Computed values

When Al(NMe2)3 adsorbed on fluorinated α-Al2O3(0001), with 15.3 bridging F per nm² (coverage 0.73 per nm², intact) is calculated with RPBE-D3//r²SCAN+rVV10 (remark: not checked against measurements; counts from the monomer, though the vapour can be largely dimers), the adsorption energy (negative if bound) is -0.61 eV.
We ran r²SCAN+rVV10//rev-vdW-DF2 on Al(CH₃)₃_ads on ruthenium (101̄5) (remark: the same calculation in rev-vdW-DF2 missed its lab check; some starts fell apart, so it may be short-lived) and found that its adsorption energy (negative if bound) is -3.07 eV and its formation energy (against Al(s), CH4(g) and H2(g)) is -0.89 eV.
When β-Si₃N₄(0001) with 6.0 F and 6.0 NH per nm² and adsorbed HCl (molecularly adsorbed at 0.67 per nm²) is calculated with rev-vdW-DF2//r²SCAN+rVV10 (remark: not checked against measurements), the adsorption energy (negative if bound) is -0.22 eV.
When CO₂ adsorbate on a bare β-Ga₂O₃(010) slab (molecularly adsorbed at 0.73 per nm²) is calculated with RPBE-D3//r²SCAN+rVV10 (remark: the surface is metastable, as it has a lower form), the adsorption energy (negative if bound) is -0.83 eV.
When adsorbed SiCl₂ on alpha-quartz SiO₂(0001), 9.7 geminal SiOH/nm² (molecularly adsorbed at 0.70 per nm²) is calculated with r²SCAN+rVV10 (remark: this method missed its lab check), the adsorption energy (negative if bound) is -0.83 eV.
We ran RPBE-D3//r²SCAN+rVV10 on trimethyl(pyrrolidino)silane adsorbed on bare Cu2O(111) (molecularly adsorbed at 0.81 per nm²) (remark: not checked against measurements) and found that its adsorption energy (negative if bound) is -1.75 eV.
When Ir(acac)3 adsorbed on Al/Ir-terminated IrAl(110) (acac: acetylacetonate) is calculated with optB88-vdW//rev-vdW-DF2 (remark: the same calculation in rev-vdW-DF2 missed its lab check), the adsorption energy (negative if bound) is -1.45 eV and the formation energy (against Ir(s), CH4(g), H2O(g) and H2(g)) is 15.22 eV.
When AlMe3 adsorbed on hydroxylated monoclinic HfO2(-111), with 2.3 terminal OH, 2.3 bridging OH and 2.3 H2O per nm² (molecularly adsorbed at 0.76 per nm²) is calculated with HSE06-D3//r²SCAN+rVV10 (remark: not checked against measurements; counts from the monomer, though the vapour can be largely dimers; a bond of the surface opens), the adsorption energy (negative if bound) is -1.68 eV.
We ran HSE06-D3//r²SCAN+rVV10 on CF₃COOH/H/Si₀.₅Ge₀.₅(100)-(2×1) with 1 ML H, i.e. one H per surface dimer atom (molecularly adsorbed at 0.82 per nm²) (remark: not checked against measurements; one random arrangement of the alloy; at best metastable, as a reacted form is lower in r2SCAN+rVV10) and found that its adsorption energy (negative if bound) is -0.36 eV.
We ran rev-vdW-DF2//r²SCAN+rVV10 on SiH2I2 adsorbed on bare anatase TiO2(101) (coverage 0.86 per nm², intact) (remark: not checked against measurements; at best metastable, as a reacted form is lower in r2SCAN+rVV10) and found that its adsorption energy (negative if bound) is -0.73 eV.
When MoOCl₄(ads) on C₂H₅-precovered Mo(110) with a C₂H₅ areal density of 3.6 × 10^14 cm⁻² (cell cross-section 1.12 nm^2) is calculated with RPBE//rev-vdW-DF2 (remark: the same calculation in rev-vdW-DF2 missed its lab check on clean surfaces; the layer rearranges into a higher form than its reference, and a lower one may exist; an adsorbed state may be short-lived; it may split as it lands), the adsorption energy (negative if bound) is -2.85 eV and the change in adsorption energy from the clean surface (positive if weaker) is 1.03 eV.
We ran rev-vdW-DF2//r²SCAN+rVV10 on atomic H adsorbed on GaN(0001), with OH on three in four of the top Ga atoms and H₂O on the rest (0.95 adsorbates per nm²) (remark: not checked against measurements; a self-trapped state could be lower; the gap nearly closes, so it's sensitive to the cell and method; distant slab atoms move, so it may depend on the cell's size; the slab has an unscreened polarization field; the surface is metastable, as it has a lower form) and found that its adsorption energy (negative if bound) is -1.83 eV and its adsorption energy (against half a free H2 molecule) is 0.60 eV.
We ran optB88-vdW//rev-vdW-DF2 on HCN adsorbed on Mo/N-terminated β-Mo2N(001) (remark: the same calculation in rev-vdW-DF2 missed its lab check) and found that its adsorption energy (negative if bound) is -2.30 eV and its formation energy (against CH4(g), NH3(g) and H2(g)) is 0.80 eV.
We ran r²SCAN+rVV10 on ZnEt2 adsorbed on amorphous InGaZnO4 with 6.9 OH per nm² (coverage 0.43 per nm², intact) (remark: not checked against measurements; one small patch, and a learned potential made the glass; the surface is metastable, as it has a lower form) and found that its adsorption energy (negative if bound) is -1.29 eV.
When hydroxylated monoclinic ZrO₂(1̄11) (4.5 bridging OH per nm²) with adsorbed TiBr₄ (molecularly adsorbed at 0.75 per nm²) is calculated with ωB97M-V//r²SCAN+rVV10 (remark: not checked against measurements; a bond of the surface opens), the adsorption energy (negative if bound) is -3.02 eV.
We ran ωB97M-V//r²SCAN+rVV10 on BCl₃ on Si(100)-(2×1) with each dimer atom capped by a single H (molecularly adsorbed at 0.85 per nm²) (remark: not checked against measurements) and found that its adsorption energy (negative if bound) is -0.33 eV.
When N2H4 adsorbed on Ir(111) precovered with 1.2 (MeCp) per nm² (1.61 nm² cell) is calculated with r²SCAN+rVV10//rev-vdW-DF2 (remark: the same calculation in rev-vdW-DF2 missed its lab check on clean surfaces), the adsorption energy (negative if bound) is -1.63 eV.
When adsorbed SiBr₄ on clean TiN(100) (molecularly adsorbed at 0.86 per nm²) is calculated with rev-vdW-DF2 (remark: the same calculation in r2SCAN+rVV10 missed its lab check; partly dissociated, with a bond stretched by over 18%; at best metastable, as a reacted form is lower in r2SCAN+rVV10), the adsorption energy (negative if bound) is -2.47 eV.
We ran rev-vdW-DF2 on MoBr4 adsorbed on Si-terminated Mo3Si(110) (remark: this method missed its lab check) and found that its adsorption energy (negative if bound) is -3.60 eV and its formation energy (against Mo(s), HBr(g) and H2(g)) is -4.42 eV.
We ran HSE06-D3//r²SCAN+rVV10 on atomic Cl adsorbed on bare tetragonal SrTiO3(001), TiO2-ended (0.83 adsorbates per nm²) (remark: not checked against measurements; the program warned about an electronic state; a self-trapped state could be lower; the gap nearly closes, so it's sensitive to the cell and method; the real surface's reconstruction is left out) and found that its adsorption energy (negative if bound) is -1.20 eV and its adsorption energy (against half a free Cl2 molecule) is 0.12 eV.
We ran RPBE//rev-vdW-DF2 on HN(CH3)2 adsorbed on Si-terminated CoSi2(111) (remark: the same calculation in rev-vdW-DF2 missed its lab check) and found that its adsorption energy (negative if bound) is -0.47 eV and its formation energy (against CH4(g), NH3(g) and H2(g)) is 1.72 eV.
When adsorbed AlH₃(N(CH₃)₃) on Al₃Ta(110) with Al termination is calculated with rev-vdW-DF2 (remark: this method missed its lab check), the adsorption energy (negative if bound) is -1.60 eV and the formation energy (against Al(s), CH4(g), NH3(g) and H2(g)) is 1.01 eV.
When adsorption structure of RuO₄ on bare, non-hydroxylated m-WO₃(001) (molecularly adsorbed at 0.92 per nm²) is calculated with rev-vdW-DF2//r²SCAN+rVV10 (remark: not checked against measurements), the adsorption energy (negative if bound) is -0.60 eV.
We ran r²SCAN+rVV10//rev-vdW-DF2 on SiHCl₃ adsorbed at the Si-terminated (011) face of MnP-structured RhSi, with axes b < a < c (remark: the same calculation in rev-vdW-DF2 missed its lab check) and found that its adsorption energy (negative if bound) is -0.55 eV and its formation energy (against HCl(g), SiH4(g) and H2(g)) is -3.09 eV.
We ran RPBE//rev-vdW-DF2 on Al(EtCp) adsorbed on Al-terminated RuAl(100) (remark: the same calculation in rev-vdW-DF2 missed its lab check) and found that its adsorption energy (negative if bound) is -0.14 eV and its formation energy (against Al(s), CH4(g) and H2(g)) is 8.57 eV.
We ran HSE06-D3//r²SCAN+rVV10 on H2S adsorbed on hydroxylated MgO(111), with 13.1 bridging OH per nm² (molecularly adsorbed at 1.09 per nm²) (remark: not checked against measurements) and found that its adsorption energy (negative if bound) is -0.41 eV.
We ran rev-vdW-DF2 on Ti(N(CH3)2)4 adsorbed on Si/Ti-terminated C54-TiSi2(131) (axes a < b < c) (remark: this method missed its lab check; some starts fell apart, so it may be short-lived) and found that its adsorption energy (negative if bound) is -2.84 eV and its formation energy (against Ti(s), CH4(g), NH3(g) and H2(g)) is 2.97 eV.
We ran optB88-vdW//rev-vdW-DF2 on a cyclo[CH₂CH₂CH₂CH₂CH₂] adsorbate on IrSi(011) with Si termination (axes b < a < c) (remark: the same calculation in rev-vdW-DF2 missed its lab check) and found that its adsorption energy (negative if bound) is -0.58 eV and its formation energy (against CH4(g) and H2(g)) is 2.90 eV.
When Zr(NMe2)4 adsorbed on W(110), with half a layer of O in threefold hollows (2×1) (molecularly adsorbed at 0.88 per nm²) is calculated with rev-vdW-DF2 (remark: not checked against measurements; partly dissociated, with a bond stretched by over 18%), the adsorption energy (negative if bound) is -2.58 eV.
When the Cl adatom on Ni/Si-terminated NiSi(111) at an initial O coverage of 10.4 nm⁻² (cell cross-section 1.16 nm^2) is calculated with optB88-vdW//rev-vdW-DF2 (remark: the same calculation in rev-vdW-DF2 missed its lab check on clean surfaces; the surface itself rearranges; the layer rearranges into a lower form than its reference; an adsorbed state may be short-lived; the layer has a lower arrangement that the search missed; the search may have missed a lower arrangement of the layer; may include a further rebuilding of the surface), the adsorption energy (negative if bound) is -3.52 eV and the change in adsorption energy from the clean surface (positive if weaker) is 0.30 eV.
When SF₆ adsorbed on single-layer WSe₂ without a substrate (molecularly adsorbed at 0.66 per nm²) is calculated with rev-vdW-DF2//r²SCAN+rVV10 (remark: not checked against measurements), the adsorption energy (negative if bound) is -0.18 eV.
When Hf(NMe2)4 adsorbed on a free sheet of graphene (molecularly adsorbed at 0.77 per nm²) is calculated with rev-vdW-DF2//r²SCAN+rVV10 (remark: not checked against measurements), the adsorption energy (negative if bound) is -0.63 eV.